FrGdMo2O8 in P-3m1 was studied in r2SCAN+U, where its atomic volume equals 22.4 Å3/atom.